At the PET-OMat-S (machine-learned potential) level, Eu<sub>2</sub>CuAu<sub>3</sub>Pb<sub>4</sub> [C222, No. 21] (remark: doubtful: it relaxed to a cell whose proportions differ from the given one's by over 8%; without LO-TO splitting) shows a highest zone-center phonon of 146 cm-1.